Simulation summary

Re2SSe3 (P-1), nanosheet, layer count 2 by HSE06+D3 → cleaving energy 0.3 J m-2
Sn2CuAs3 (Cc) by DFT-PBEsol → formation enthalpy 0.0 eV/atom
PtIrSi (F-43m), As dopant on a Si site (AsSi), site fraction 1/8 by DFT-PBEsol → DOS near EF (about ±0.4 eV) 0.295 states/eV per atom
TaNi7As2 (I4/mmm), (100) surface, 5.5 Å film by DFT-r2SCAN → work function Φ 4.6 eV
Al3Ca2Si4 (P2_1), Na dopant on a Ca site (NaCa) (site 1 of 2), site fraction 1/8 by DFT-HSE06 → DOS near EF (about ±0.4 eV) 0.270 states/eV per atom
InSrClBr2 (010) (P2_1/m), 7.1 Å thick film by TASK → ionization potential (IP) 6.0 eV
ZnPd5Ti4 (P4/mmm) by DFT-PBEsol → DOS near EF (about ±0.4 eV) 0.992 states/eV per atom
Al3In3N2As4 (P3m1), S dopant on an As site (SAs) (site 3 of 4), site fraction 1/12 by DFT-HSE06 → DOS near EF (about ±0.4 eV) 0.058 states/eV per atom